Simulation summary

Q: What does HISS give for a Si dangling bond (backed by three N) with P in place of the Si near the interface of SiO2 on Si3N4 (2.0 Å into the amorphous Si3N4 from interface 1) (remark: one site in one model; shallow levels aren't counted)?
A: The stable charge with the Fermi level at the VBM of amorphous Si3N4 is 1 e and the stable charge with the Fermi level at the CBM of amorphous Si3N4 is 0.00 e.